First-principles data

wurtzite GaN in P6_3mc, defect pair of interstitial H and O replacing N, Cs-symmetric defect, net charge 0 | HSE06 at r²SCAN's lattice | mean distance from H to 2 Ga neighbours (for the defect's H) 1.712 Å | mean distance from O to 2 Ga neighbours (for the defect's O) 1.927 Å